According to HSE06 ΔSCF on r2SCAN geometries, an O atom (neighbours Ga at 1.92 Å (which has 4 O), Ga at 1.95 Å (4 O), Ga at 2.03 Å (5 O), In at 2.59 Å (6 O); 3.77 Å from the defect) at interstitial H (charge -1; as H on metal; nearest metals Ga at 1.5 Å, In at 2.7 Å, Ga at 2.8 Å, Ga at 3.5 Å and Ga at 3.6 Å) in amorphous In-Ga oxide (In:Ga = 1:2) (remark: not checked against measurements; a learned potential made the glass; usually not the lowest form at this charge; includes a lasting rearrangement of the glass; without the cell's charged background, about 0.2 eV higher per unit of positive charge) has an O 1s BE shift vs. mean O BE of the defect-free film of 0.79 eV.

At the RPBE level, Mg diffusion along the Σ19 (331)[1-10] symmetric tilt grain boundary in fcc Al (remark: the same calculation in r2SCAN missed its lab check) shows an energy of the segregated solute minus that at its most stable site in bulk Al of -0.23 eV.

According to r2SCAN+rVV10, the band of the twist of CH2 bonded to C and N (3 modes per cell) at the reacting site after the step Si-H* + Hf(NEtMe)4 → Si-Hf(NEtMe)3* + HNEtMe on (2×1)-reconstructed Si0.5Ge0.5(100) surface with each dimer atom capped by a single H (1.2 nm² supercell) (remark: one random arrangement of the alloy; the product may have lower forms) has a harmonic band position averaged over modes with intensities as weights of 1333 cm-1.

According to PBEsol on rescaled r2SCAN geometries, a free-standing 0.73 nm diameter [100] nanowire of PdSi in Pnma (16 atoms per repeat, as Pd8Si8) (remark: this method missed its lab check on elements' work functions; partly reconstructed from the ideal cut) has a Φ of 4.65 eV.

At the r2SCAN molecular dynamics level, the recoil ejection of H from the surface of modified H:Si(110), 1 ML H on top Si sites plus 4.8 H per nm² (single recoil event of 4.049 eV, outermost H knocked outward at 0° to the surface normal, 1 H-Si bond to the substrate, 1.25 nm² supercell at 0 K) shows a maximum attractive force on the departing H atom of 3.06 eV/Å, an outward z-displacement of H at max. force of 0.62 angstrom, an ejection angle from the surface normal as the H clears the surface of 29 degrees, an in-plane E_k of the H recoil as it escapes the surface of 0.06 eV, a kinetic energy E_k of the slab as the hydrogen atom comes free of the surface of 0.07 eV and a maximum atomic displacement in the slab as the H atom clears the surface of 0.22 angstrom.

At the rev-vdW-DF2 with HSE06 band edges level, the Ce_{Al} defect in rhombohedral perovskite lanthanum aluminium oxide (μ_i = μ_i(pure element) for every species) (remark: not converged with the cell's size; not checked against measurements) shows a defect formation energy E^f for a mid-gap Fermi level of 2.89 eV and a stable charge state q at midgap E_F of 1 e.

According to HISS, a Si dangling bond (backed by three Si, a centre of the Pb family) with added O near the interface of Si4O5N2 on Si(001) (0.9 Å into the Si from interface 1) (remark: one site in one model; the site was built around H, so may be tight; a lower structure may be missing; the passivant also bonds to other atoms; its rebonding leaves an atom further out short of a bond; not checked against measurements) has a binding energy of O relative to a free O atom (positive if bound), charge state +1 before and after binding of 6.83 eV, a binding energy of O relative to a free O atom (positive if bound), charge state 0 before and after binding of 6.43 eV, a binding energy of O relative to a free O atom (positive if bound), charge state -1 before and after binding of 6.48 eV, an E_bind (isolated O atom reference, E_F = E_VBM(Si), > 0 if bound) of 6.76 eV, a BE relative to gas-phase atomic O (E_F = (E_C + E_V)/2 of Si, positive = favorable binding) of 6.43 eV and an O detachment energy to a free atom (electron chemical potential at the Si conduction band bottom, positive if bound) of 6.47 eV.

At the ωB97M-V/SMD//B3LYP-D4 level, the aqueous cleavage of the Si-Si bond of Si(SiH3)(OH)2-SiH3 (a cluster model of silicon) by HF (2 further explicit waters, etchant at 1 mol/L, associative path) (remark: this method missed its lab check) shows a Gibbs free energy of activation ΔG‡ at 25 °C for the greatest climb from the reactants or any previously reached minimum of 78.7 kJ/mol, a log10 k (Eyring, per bond, k in s⁻¹, 25 °C, 1 M etchant) of -1.0 and a base-10 logarithm of the second-order rate constant per bond in L/(mol·s) from the Eyring equation at 25 °C and infinite dilution of -1.0.

At the LAK with a full core hole on r2SCAN geometries level, an O atom (of a hydroxyl; neighbours Zn at 1.93 Å (which has 5 O), In at 2.10 Å (6 O); H at 0.973 Å; 0.97 Å from the defect) at interstitial H (charge +1; as a hydroxyl; nearest metals Zn at 2.6 Å, Ga at 2.8 Å, In at 2.8 Å, In at 2.8 Å and Ga at 2.9 Å) in amorphous multicomponent oxide with In, Ga and Zn cations in a mole ratio of 2:1:3 (remark: such values missed their lab check; a learned potential made the glass; includes a lasting rearrangement of the glass) shows a change in oxygen K-edge X-ray absorption onset energy from that of the same atom without the defect of 1.15 eV and a change in oxygen K-edge X-ray absorption centroid energy from that of the same atom without the defect of 0.93 eV.

At the DD-PBE0 on HSE06 geometries level, a nearest-neighbor Zr_{Ga}–Be_{Ga} pair in β-gallium sesquioxide in C2/m (charge +1, spin 1/2, on the Ga site with 4 O at a mean 1.84 Å and the Ga site with 6 O at a mean 2.00 Å, about C1 symmetry, nucleus: O with 1 Be at 1.87 Å and 2 Ga at 2.11 Å, with the most spin) shows a ¹⁷O hyperfine coupling (A_xx + A_yy + A_zz)/3 of -54.1 MHz, an A_dip(¹⁷O) (A∥ = A_iso + 2A_dip) of -134 MHz, a ¹⁷O quadrupole coupling constant of -14.4 MHz and a Voronoi spin population of the atom of 0.921 electrons.

According to r2SCAN, a Ga atom (bonded to 4 O; 3.76 Å from the defect) at interstitial H (charge -1; as H on metal; nearest metals Ga at 1.8 Å, In at 1.9 Å, Ga at 3.1 Å, Ga at 3.3 Å and Ga at 3.3 Å) in amorphous multicomponent oxide with In, Ga and Zn cations in a mole ratio of 1:3:2 (remark: not checked against measurements; a learned potential made the glass; usually not the lowest form at this charge; includes a lasting rearrangement of the glass; without the cell's charged background, about 0.2 eV higher per unit of positive charge; with the core hole its sign may differ) has an initial-state Ga 1s core-level binding energy shift relative to the Ga average in the defect-free film of -0.03 eV and an initial-state ΔBE(Ga 1s) vs. the same atom without the defect of -0.01 eV.

According to optB86b-vdW on r2SCAN geometries, Cd migration by the vacancy mechanism in RuSi in Pm-3m (on Ru's site, paired with a vacancy of Ru, rich limits set by the pure elements or spontaneous vacancies, ignoring other compounds) (remark: the same calculation in r2SCAN missed its lab check; may not be converged with the cell's size; diffusion in real samples may be far faster) has an E_a for diffusion, equilibrium c_v, Ru-rich of 4.43 eV and an E_a for diffusion, equilibrium c_v, Si-rich of 3.83 eV.